Q: What does HSE06 on r2SCAN geometries give for a Zn atom (bonded to 3 O and 1 H; to 4 O without the defect; 1.84 Å from the defect) at an O vacancy holding one H (charge -1; as H on metal; the missing O was bonded to 2 In and 2 Zn; nearest metals Zn at 1.7 Å, In at 1.8 Å, Zn at 2.0 Å, In at 2.4 Å and In at 3.5 Å) in amorphous indium gallium zinc oxide with an atomic ratio of In:Ga:Zn = 2:1:3 (remark: such values missed their lab check; a learned potential made the glass; it may ionize in a larger cell; metals trap two of the electrons, and in HSE06 such forms are almost never as stable as charge +1)?
A: The quadrupole coupling C_Q of ⁶⁷Zn is 34.8 MHz.

Q: What does LAK on r2SCAN geometries give for a Zn atom (with a share of the trapped electrons; neighbours O at 1.97, 2.04 and 2.36 Å; nearest metal Zn at 2.51 Å; 1.59 Å from the defect) at an O vacancy with one H 2.2 Å away (charge -1; as H on metal; the missing O was bonded to 1 In and 3 Zn; the metals nearest to the vacant site are Zn at 1.6 Å, In at 1.9 Å, Zn at 2.1 Å, Zn at 2.2 Å and Zn at 3.2 Å) in amorphous indium-zinc oxide (1:3 In:Zn) (remark: such values missed their lab check; a learned potential made the glass; the structure isn't a minimum in HSE06; it may ionize in a larger cell; metals trap two of the electrons, and in HSE06 such forms are almost never as stable as charge +1)?
A: The quadrupole coupling C_Q of ⁶⁷Zn is 26.8 MHz and the field-gradient asymmetry η is 0.66.